According to r2SCAN meta-GGA, Si3N4 (P31c) (α-Si3N4-type structure, in tension along [10-10], other stresses relaxed) has an interatomic distance of the most elongated Si-N neighbor pair at 12.5% strain in tension of 1.891 Å, an interatomic distance of the most elongated Si-N neighbor pair at 15% strain in tension of 1.952 Å, an interatomic distance of the most elongated Si-N neighbor pair at 17.5% strain in tension of 2.073 Å and an interatomic distance of the most elongated Si-N neighbor pair at 18.8% strain in tension of 2.193 Å.